Computed values

| compound | space group | theory | enthalpy of formation [eV atom⁻¹] |
|---|---|---|---|
| W₃NbS₃Se₅ | No. 156 | rev-vdW-DF2 | -0.76 |
| LaNaTl₂F₆ | No. 87 | DFT (PBEsol) | -2.82 |